Computed values

formula & symmetry & case & expt. & method & result \\
\hline
TiN(001) + 3 Al − 1 N (structure 416516) & - & - & - & PBEsol & energy relative to the initial configuration 2.02 eV \\
double perovskite Br6Cs2NaY & - & - & - & r²SCAN+rVV10 & magnetic moment per atom 0.00 Bohr magnetons per atom \\
Si: the Si(001) surface with 4 N and 2 H added, structure 7a9f55 & - & - & - & PBEsol & energy relative to the initial configuration -5.91 eV \\
HNaPd & P4/mmm & (111) surface plane & - & r²SCAN & surface energy σ 0.44 J m⁻² \\
Ge2IrLu & Immm & - & - & r²SCAN & magnetic moment per atom 0.00 Bohr magnetons per atom \\
K2SiSe3 & C2/m & - & - & r²SCAN & volume per atom 31.1 Å³/atom \\
Be2SiO4 & R-3 & - & density = 2.98 g/cm³ (phenakite, 298 K) & r²SCAN & ρ 2.97 g/cm^3; energy relative to competing phases -15 meV per atom; atomization energy per atom 6.39 eV/atom \\
Th2Zn4Sb3N2 & I4/mmm & - & - & r²SCAN & volume per atom 21.4 Å³/atom \\